Simulation summary

Within HSE06+SOC, electrons in the conduction band of Cs2TeO3 (P321, No. 150) is found to have a highest power factor over relaxation time (300 K) of 10 ×10¹⁰ W/(m K² s), a highest power factor over relaxation time (600 K) of 19 ×10¹⁰ W/(m K² s) and a highest power factor over relaxation time (900 K) of 22 ×10¹⁰ W/(m K² s).